Calculated properties

- LiCuMgGeTe₄ (I-4): r²SCAN density 4.72 g cm⁻³, E_compound − E_competing phases 21 meV atom⁻¹, energy of cohesion 3.05 eV per atom
- Ta₂Zn₃Al₁₄Ge (R-3m): PBEsol density 5.27 g cm⁻³, E_compound − E_competing phases 103 meV atom⁻¹, electronic DOS g(E_F) 0.40 per eV per atom
- KNaSb₂Se₄ (P1): r2SCAN+rVV10 density 4.27 g cm⁻³, E_compound − E_competing phases 30 meV atom⁻¹, energy of cohesion 3.06 eV per atom
- NiTe (R-3m): r²SCAN density 7.57 g cm⁻³, E_compound − E_competing phases 61 meV atom⁻¹, electronic DOS g(E_F) 0.55 per eV per atom [experimental value: NiTe (NiAs type, P63/mmc): density 8.37 g/cm³ (X-ray density, X-ray powder diffraction)]
- GeSiTe₃ (R-3): r2SCAN+rVV10 density 4.83 g cm⁻³, E_compound − E_competing phases 22 meV atom⁻¹, energy of cohesion 3.33 eV per atom
- PbSn2S5 (Pnma): r2SCAN+rVV10 density 5.08 g cm⁻³, E_compound − E_competing phases 43 meV atom⁻¹, energy of cohesion 3.70 eV per atom
- MgHf₃B₈ (P6/mmm): r²SCAN density 9.07 g cm⁻³, E_compound − E_competing phases 12 meV atom⁻¹, energy of cohesion 6.71 eV per atom, electronic DOS g(E_F) 0.09 per eV per atom
- TiTa₂W₃RuOs₂Sn (P4/nmm): r2SCANh density 16.38 g cm⁻³, E_compound − E_competing phases 34 meV atom⁻¹
- TiV₂O₇ (Pa-3): r²SCAN density 2.77 g cm⁻³, E_compound − E_competing phases -20 meV atom⁻¹, energy of cohesion 6.14 eV per atom
- Fe₂Pt₂O₇ (P-1): r2SCAN+U density 8.53 g cm⁻³, E_compound − E_competing phases 79 meV atom⁻¹
- MnGeO₄ (Pmc2₁): r2SCAN+U density 5.25 g cm⁻³
- Pa₂Ir₂Sn (P4/mbm): r²SCAN density 15.01 g cm⁻³, E_compound − E_competing phases -70 meV atom⁻¹, energy of cohesion 6.97 eV per atom, electronic DOS g(E_F) 0.616 per eV per atom
- BaSr₃OTe₃ (P4/nmm): r²SCAN density 4.69 g cm⁻³, E_compound − E_competing phases 124 meV atom⁻¹, energy of cohesion 4.31 eV per atom
- NO₂F (Aea2): r2SCAN+rVV10 density 1.78 g cm⁻³, E_compound − E_competing phases 22 meV atom⁻¹, energy of cohesion 3.35 eV per atom [experimental value: NO2F (solid): density 1.92 g/cm³]
- BaCa2O3 (P-3m1): r²SCAN density 4.58 g cm⁻³, E_compound − E_competing phases 88 meV atom⁻¹, energy of cohesion 5.43 eV per atom
- Tl₂PdAs₂Se₅ (P-1): r2SCAN+rVV10 density 6.43 g cm⁻³, energy of cohesion 3.14 eV per atom
- MgO₂ (P-6m2): r²SCAN density 3.10 g cm⁻³, E_compound − E_competing phases 358 meV atom⁻¹, energy of cohesion 4.10 eV per atom [experimental value: MgO2 (Pa-3): density 3.3 g/cm³, cohesive energy 303.6 kcal/mol (single crystal, atomization enthalpy at 298.15 K)]
- LiScO2 (I41/amd): r²SCAN density 3.44 g cm⁻³, E_compound − E_competing phases -67 meV atom⁻¹, energy of cohesion 6.07 eV per atom
- CaTaNbO4 (Pmc21): r²SCAN density 7.14 g cm⁻³, E_compound − E_competing phases 40 meV atom⁻¹, energy of cohesion 6.85 eV per atom
- 2H-BaNiO₃: r²SCAN density 6.13 g cm⁻³, energy of cohesion 5.00 eV per atom
- Sr₇Al₆HfO₁₈ (R-3): r²SCAN density 4.60 g cm⁻³, energy of cohesion 6.13 eV per atom
- HfZr₃O₆S₂ (Pcca): r²SCAN density 6.81 g cm⁻³, E_compound − E_competing phases 41 meV atom⁻¹, energy of cohesion 7.11 eV per atom
- KBeInSiS₄ (C2): r²SCAN density 2.69 g cm⁻³, E_compound − E_competing phases 78 meV atom⁻¹, energy of cohesion 3.91 eV per atom
- Zn₄AlO₅ (I-4): r²SCAN density 5.20 g cm⁻³, E_compound − E_competing phases 143 meV atom⁻¹, energy of cohesion 4.22 eV per atom, electronic DOS g(E_F) 0.09 per eV per atom
- Ca₂PdSi (P2₁/m): r²SCAN density 3.61 g cm⁻³, E_compound − E_competing phases 51 meV atom⁻¹, energy of cohesion 3.91 eV per atom, electronic DOS g(E_F) 0.28 per eV per atom
- Ba₆Ni₅O₁₅ (R32): r2SCAN+U density 6.21 g cm⁻³, E_compound − E_competing phases -4 meV atom⁻¹
- RaIn₄Se₇ (Pc): r²SCAN density 5.41 g cm⁻³, E_compound − E_competing phases 23 meV atom⁻¹, energy of cohesion 3.39 eV per atom
- In₂Ga₂SiTe₄ (C2): r2SCAN+rVV10 density 5.37 g cm⁻³, E_compound − E_competing phases 48 meV atom⁻¹, energy of cohesion 3.24 eV per atom
- Ba₃MgTe₂S₃ (P6₃/mcm): r2SCAN+rVV10 density 4.87 g cm⁻³, E_compound − E_competing phases 28 meV atom⁻¹, energy of cohesion 4.44 eV per atom, electronic DOS g(E_F) 0.13 per eV per atom
- ordered Ge₀.₅Si₀.₅ (R-3m): r²SCAN density 3.91 g cm⁻³, E_compound − E_competing phases 14 meV atom⁻¹, energy of cohesion 4.26 eV per atom
- Au₇InGa₃Rh₃O₁₄ (R3): r²SCAN density 10.47 g cm⁻³, E_compound − E_competing phases 30 meV atom⁻¹, energy of cohesion 4.27 eV per atom
- ZrGe₂O₆ (P-31m): r²SCAN density 5.87 g cm⁻³, E_compound − E_competing phases 35 meV atom⁻¹, energy of cohesion 5.83 eV per atom